Simulation summary

Crystal; Case; Theory; Remark; q_Bader(reacting Si) at the TS [e]; q_Bader(reacting O) at the TS [e]; q_Bader(reacting F) at the TS [e]; q_Bader(reacting H) at the TS [e]
α-cristobalite SiO2(101) with 4.9 single silanols per nm²; etch step (*O)3Si(OCH3) + HF(g) → (*O)2SiF(OCH3) + *OH (HF breaking the Si-O back bond), 1.63 nm² cell; r2SCAN+rVV10; charges from the smooth valence density; 3.24; -1.56; -0.81; 0.70